DFT results

* distorted, bare (100) slab of cubic TaN, surface Ta atom (bonded to H and 5 N; 0.5 Å below the adsorbate-free surface's top heavy atom) beside reacted HI (split into I (on Ta) and H (on Ta)), adsorption density 0.65 nm⁻²: r2SCAN+rVV10 (remark: the thin slab distorts; the surface is metastable, as it has a lower form; other products may be lower) d_Ta-H 1.78 Å, distance from Ta to its nearest bonded N neighbour 2.11 Å, largest bonded Ta–N distance 2.36 Å
* clean Ta(110), surface Ta atom (bonded to H and 10 Ta, and to C and O of the adsorbate; 0.1 Å above the adsorbate-free surface's top heavy atom) beside reacted AlMe2(OiPr) (split into C5H12AlO (on Ta) and H (on Ta)), adsorption density 0.81 nm⁻²: r2SCAN+rVV10 (remark: other products may be lower) d_Ta-H 2.26 Å, smallest bond length d(Ta–Ta) 2.84 Å, Ta-Ta bond length (max) 3.42 Å, bond length between surface Ta and adsorbate C 2.41 Å, bond length between surface Ta and adsorbate O 2.44 Å